DFT results

Compound  Space group  Case  Method  Remark  Result
GaInN₅Sc₃  Imm2  -  PET-MAD-S 1.6 (machine-learned potential)  -  lowest optical phonon frequency at Γ (imaginary shown as negative) -25.02 cm^-1
MgTe  P4₂/mnm  (100) surface plane, 3.9 Å thin film  WC  doubtful: it includes the strain energy of another functional's geometry  specific surface energy 0.26 J/m2
BaMgAuAg  R3m  (11-20) surface, 9.5 Å film  r2SCAN  -  mean distance to the closest neighbouring atom 2.901 Å; extent of the slab's atomic coordinates along the surface normal 7.207 Å; shortest interatomic contact 2.681 Å
BiSb₅Te₉  P3m1  -  r2SCAN+D3(BJ)  -  unit-cell parameter a 4.300 Å; unit-cell parameter c 30.96 Å